DFT results

We ran DFT (LDA) on BaS2 in I4/mcm and found that its computed min. direct gap is 1.422 eV.
We ran r²SCAN-L on TaIr2Ni in P4/mmm and found that its cell volume per atom is 14.3 A^3/atom.
When Li3MoO3F3 in R3 is calculated with DD-PBE0, the computed E_gap is 7.55 eV.
When MgZrNi2 in Amm2 is calculated with DFT (r2SCAN), the E_f is -0.24 eV per atom.